compound	case	method	lowest optical phonon frequency at Γ (imaginary shown as negative) [cm⁻¹]
ZrAl3-type Pd3In	ε_[001] = -1%, uniaxial	PBEsol	107.3